rhombohedral RbZn2BO3Cl2 (R32, #155)
functional: r2SCAN+rVV10
shear modulus: 13 GPa
Young's modulus: 35 GPa

monoclinic WGeP (C2/m, #12)
functional: DFT (r2SCAN)
shear modulus: 123.9 GPa
Young's modulus: 303 GPa

tetragonal lanthanum palladium antimonide (LaPd2Sb2) (P4/nmm, #129)
functional: DFT (r2SCAN)
shear modulus: 24 GPa
Young's modulus: 66 GPa

cubic potassium hexaboride (Pm-3m, #221)
functional: DFT-PBE
shear modulus: 104.1 GPa
Young's modulus: 248 GPa

tetragonal holmium vanadium ruthenium germanide (HoVRu5Ge2) (P4/mmm, #123)
functional: DFT-PBE
shear modulus: 88 GPa
Young's modulus: 227 GPa

Li3Hf4As5 (R-3m), no spin
functional: DFT (r2SCAN)
shear modulus: 62 GPa
Young's modulus: 152 GPa

triclinic K2CoC2O6 (P-1, #2)
functional: r2SCAN+rVV10
shear modulus: 19 GPa
Young's modulus: 53 GPa

tetragonal iron nickel germanide (Fe4Ni5Ge3) (P4/mmm, #123)
functional: DFT (r2SCAN)
shear modulus: 66 GPa
Young's modulus: 177 GPa

hexagonal niobium chromium boride (NbCrB4) (P6/mmm, #191)
functional: DFT (r2SCAN)
shear modulus: 209 GPa
Young's modulus: 491 GPa

RbWMo2S3 (Pm)
functional: r2SCAN+rVV10
shear modulus: 24 GPa
Young's modulus: 60 GPa

tetragonal ordered Ba0.5Sr0.5Rh2Ge2 (P4/mmm, #123), no spin
functional: DFT (r2SCAN)
shear modulus: 50 GPa
Young's modulus: 123 GPa

orthorhombic YbPdGa2 intermetallic (Cmcm, #63)
functional: DFT (r2SCAN)
shear modulus: 36 GPa
Young's modulus: 95 GPa